Calculated properties

Compound	Space group	Case	Theory	Remark	ΔE$_f$ [eV]
tetragonal Ir$_6$InAl	P4/mmm, No. 123	Al$_\text{Ir}^{0}$ defect (next to 4 Al and 8 Ir), relative to the pure elements, supercell of 32 atoms	PET-OMat-S (machine-learned potential)	-	-1.53
Si4C3Ge	Pmc21	neutral Si vacancy (next to 3 C), 32-atom cell, from the pure elements	DFT-HSE06	doubtful: it includes the strain energy of another functional's geometry	3.97
tetragonal Ba$_2$MnPt$_3$Sn$_4$	P-4m2, No. 115	Mn$_\text{Pt}^{0}$ defect (5-fold site), relative to the pure elements, supercell of 30 atoms	DFT-PBEsol	-	2.09
monoclinic Zn$_4$S$_3$Te	Cm, No. 8	O$_\text{i}^{0}$ defect, relative to the pure elements, supercell of 32 atoms	MACE-MPA-0 (machine-learned potential)	-	-0.36
tetragonal Ti$_2$Ta$_5$	I4/mmm, No. 139	C$_\text{i}^{0}$ defect, supercell size: 35 atoms, chemical potential limit: Ta-rich	r²SCAN+D3(BJ)	doubtful: the cell's symmetry or starting geometry may have kept it from a lower structure	-0.63
monoclinic In$_4$SnO$_8$	C2/m, No. 12	V$_\text{O}^{0}$ defect (next to 4 In), relative to the pure elements, supercell of 26 atoms	SCAN+rVV10	doubtful: it includes the strain energy of another functional's geometry	3.99
Sc7As2Te2	Imm2	neutral Te vacancy (8-fold site), 33-atom cell, from the pure elements	DFT-HSE06	doubtful: it includes the strain energy of another functional's geometry	3.96
orthorhombic MnCoAl$_{12}$	Amm2, No. 38	Mn$_\text{Al}^{0}$ defect (next to 9 Al and 2 Co), relative to the pure elements, supercell of 42 atoms	optB86b-vdW	doubtful: it includes the strain energy of another functional's geometry	-0.01
Si5Ge3Sn2	Imm2	neutral Ge-on-Sn antisite (next to 2 Ge and 2 Si), 30-atom cell, from the pure elements	DFT-r2SCAN	-	-0.30
hexagonal LiSrP	P6$_3$/mmc, No. 194	P$_\text{i}^{0}$ defect, relative to the pure elements, supercell of 24 atoms	DFT-PBEsol	-	1.37
triclinic MgAu$_8$Ga$_2$	P-1, No. 2	Ga$_\text{Au}^{0}$ defect (site 4 of 4), relative to the pure elements, supercell of 33 atoms	r²SCAN+SOC	doubtful: it includes the strain energy of another functional's geometry	0.17
tetragonal Sc$_2$FeAl$_4$Si$_2$	I4/mmm, No. 139	Ar$_\text{i}^{0}$ defect, relative to the pure elements, supercell of 36 atoms	DFT-HSE06	doubtful: it includes the strain energy of another functional's geometry	6.72
Pb8S3SeTe4	R-3m	neutral Pb vacancy (next to 3 S and 3 Te), 32-atom cell, from the pure elements	DFT (LDA)	doubtful: it includes the strain energy of another functional's geometry	2.51
monoclinic CaLa$_2$RuO$_6$	P2$_1$/c, No. 14	Ca$_\text{Ru}^{0}$ defect, relative to the pure elements, supercell of 40 atoms	r²SCAN+D3(BJ)	doubtful: it includes the strain energy of another functional's geometry	-3.40
orthorhombic Ba$_3$Ti$_2$PbO$_9$	Amm2, No. 38	V$_\text{Ti}^{0}$ defect, relative to the pure elements, supercell of 30 atoms	DFT-HSE06	doubtful: it includes the strain energy of another functional's geometry	16.81
tetragonal NiCu$_2$Al$_4$	I4/mmm, No. 139	Ni$_\text{Al}^{0}$ defect, relative to the pure elements, supercell of 28 atoms	AM05	doubtful: it includes the strain energy of another functional's geometry	0.25
monoclinic IrAu$_2$Zn$_5$	C2/m, No. 12	Zn$_\text{Au}^{0}$ defect, relative to the pure elements, supercell of 32 atoms	DFT-r2SCAN	-	0.16
Ba2Bi	I4/mmm	neutral Ba vacancy (8-fold site), 30-atom cell, Bi-rich	PET-OMat-S (machine-learned potential)	-	-0.99
tetragonal LaCu$_4$AsP$_2$	P4/nmm, No. 129	P$_\text{Cu}^{0}$ defect, relative to the pure elements, supercell of 32 atoms	DFT-r2SCAN	-	2.14
Sb2STe2	-	neutral S vacancy (6-fold site) in a sheet, 40-atom cell, from the pure elements	DFT-PBEsol	-	1.75
tetragonal BaSrTe$_2$	P4/mmm, No. 123	Sr$_\text{Ba}^{0}$ defect, relative to the pure elements, supercell of 32 atoms	DFT-HSE06	doubtful: it includes the strain energy of another functional's geometry	0.15
monoclinic Ge$_5$Si$_2$C	Pm, No. 6	V$_\text{C}^{0}$ defect, relative to the pure elements, supercell of 32 atoms	DFT-HSE06	doubtful: it includes the strain energy of another functional's geometry	-0.40
hexagonal NbW$_3$S$_6$Se$_2$	P-6m2, No. 187	Se$_\text{S}^{0}$ defect (site 1 of 3), relative to the pure elements, supercell of 36 atoms	SevenNet-l3i5 (machine-learned potential)	doubtful: it includes the strain energy of another functional's geometry	0.47
monoclinic Pd$_5$Cu$_2$Sb	C2/m, No. 12	V$_\text{Cu}^{0}$ defect, relative to the pure elements, supercell of 32 atoms	DFT-HSE06	doubtful: it includes the strain energy of another functional's geometry	1.25
orthorhombic Ca$_2$PdCuAl$_4$	Amm2, No. 38	V$_\text{Ca}^{0}$ defect (next to 10 Al and 3 Pd), relative to the pure elements, supercell of 32 atoms	r²SCAN+D3(BJ)-ATM	-	2.78
hexagonal SrRh$_6$SiAs$_3$	P-6m2, No. 187	V$_\text{Rh}^{0}$ defect (12-fold site), relative to the pure elements, supercell of 33 atoms	PET-OMat-S (machine-learned potential)	-	1.40
rhombohedral K$_2$SnTeO$_6$	R3, No. 146	Te$_\text{i}^{0}$ defect, relative to the pure elements, supercell of 30 atoms	DFT-PBEsol	-	3.82
monoclinic Na$_2$AcBiSe$_4$	P2/m, No. 10	Bi$_\text{Ac}^{0}$ defect, relative to the pure elements, supercell of 32 atoms	DFT-r2SCAN	-	4.58
tetragonal ScHf$_2$Pt$_2$	P4/mbm, No. 127	V$_\text{Sc}^{0}$ defect, relative to the pure elements, supercell of 30 atoms	PET-MAD-S 1.6 (machine-learned potential)	-	2.26
Rb3K2AuBi2	R-3m	neutral Au vacancy, 32-atom cell, from the pure elements	DFT-HSE06	-	1.45
TaNb3N4	Amm2	neutral Nb vacancy (site 3 of 3), 24-atom cell, from the pure elements	SevenNet-l3i5 (machine-learned potential)	-	3.37
hexagonal YRuP	P-62m, No. 189	V$_\text{P}^{0}$ defect (next to 3 Ru and 6 Y), relative to the pure elements, supercell of 27 atoms	DFT-r2SCAN	-	4.52